Computed values

PET-MAD-S 1.6 (machine-learned potential) run on BaSrAu2S2H2 in P4mm finished: E_f = -0.78 eV/atom
vdW-DF-cx run on FeSi2Ti2 in Immm (remark: doubtful: it includes the strain energy of another functional's geometry) finished: E_f = -0.72 eV/atom
LAK run on GePdPt3Si3 in R3m (remark: doubtful: it includes the strain energy of another functional's geometry) finished: E_f = -0.36 eV/atom
DFT-PBEsol run on K2CO3 in P21/m finished: E_f = -1.78 eV/atom [measured: K2CO3 (P21/c): formation enthalpy -1146 kJ/mol (298 K)]
MACE-MPA-0 (machine-learned potential) run on Ge3Ni5Pd in Amm2 finished: E_f = -0.32 eV/atom
DFT-HSE06 run on CdMg2Se4Zn in I-42m (remark: doubtful: it includes the strain energy of another functional's geometry) finished: E_f = -1.11 eV/atom
BEEF-vdW run on Be4FePb in F-43m finished: E_f = 0.34 eV/atom
SCAN run on PbTaW2 in Ama2 (remark: doubtful: it includes the strain energy of another functional's geometry) finished: E_f = 0.59 eV/atom